{"formula": "InIrO4", "sg": "I41md", "xc": "DFT-r2SCAN", "N(EF) including spin-orbit coupling [per eV per atom]": 0.08}